HISS predicts that coherently strained In₀.₅Al₀.₅As on In₀.₅Ga₀.₅As(001) (interface index 1) (remark: the alloy is an ordered stand-in; not checked against measurements) has a conduction band offset (CBM of In0.5Al0.5As less that of In0.5Ga0.5As) of 0.63 eV.

r²SCAN+rVV10 gives a Bi₂Se₃ monolayer on a polar α-In₂Se₃ monolayer (1×1 Bi₂Se₃ on the tetrahedral side of a 1×1 polar layer strained to match, P toward Bi₂Se₃) (remark: not checked against measurements) a CB offset of Bi₂Se₃ measured from the polar layer's CB edge of -0.801 eV and an energy of the Bi₂Se₃ conduction band bottom minus the vacuum energy under the polar layer of -6.308 eV.

HISS gives coherently strained Al₀.₂₅Ga₀.₇₅As on GaAs(001) (interface index 2) (remark: the alloy is an ordered stand-in; not checked against measurements) a conduction band offset (CBM of Al0.25Ga0.75As less that of GaAs) of 0.18 eV.

optB86b-vdW predicts that monolayer GaS on a polar monolayer of α-In2Se3 (2×2 on √3×√3 cells, rotated by 30°, the polar layer strained to fit, the polar layer's dipole towards GaS, which lies on its fourfold side) (remark: not checked against measurements) has a CB offset of GaS measured from the polar layer's CB edge of 0.759 eV and an energy of the GaS conduction band bottom minus the vacuum energy under the polar layer of -5.082 eV.

HISS predicts that a stack of pseudomorphic Ge on Si(001) (interface 2) (remark: not checked against measurements) has a conduction band offset (CBM of Si less that of Ge) of -0.29 eV.

rev-vdW-DF2 gives the InSe(1L)/Al₂Te₃(1L) stack (polar Al₂Te₃, α-In₂Se₃ prototype) (1×1 InSe on the tetrahedral side of a 1×1 polar layer strained to match, P toward InSe) (remark: not checked against measurements; rough, as the gap is nearly or fully closed) a CB offset of InSe measured from the polar layer's CB edge of -0.890 eV and an energy of the InSe conduction band bottom minus the vacuum energy under the polar layer of -5.558 eV.